Q: What does r²SCAN give for the (11-22) surface of HfZr5N6 (space group P63/mcm)?
A: The surface energy is 2.15 J/m2.